{"compound": "(13-3) ZnIn2As2Te surface", "space_group": "Cc", "method": "DFT (r2SCAN)", "surface energy [J/m2]": 0.51}
{"compound": "(10-11) BaIn2Sb2 surface", "space_group": "R-3m", "method": "r²SCAN+rVV10", "surface energy [J/m2]": 0.64}